First-principles data

amorphous SiO2 with 4.1 OH per nm², reaction O-H* + MoO2Cl2 → O-MoO2Cl* + HCl at a full inhibitor layer of methanesulfonic acid (bound by MeSO3H + OH* → CH3SO3* + H2O; 3.4 per nm²), less one molecule per cell,, 1.45 nm² cell by r²SCAN+rVV10 (remark: one patch of a glass that a learned potential made; the slab has a lower form) → Bader partial charge on the reacting O atom in the transition-state structure -1.44 e, Bader partial charge on the reacting H atom in the transition-state structure 0.49 e, Bader partial charge on the reacting Mo atom in the transition-state structure 2.59 e, Bader partial charge on the reacting Cl atom in the transition-state structure -0.51 e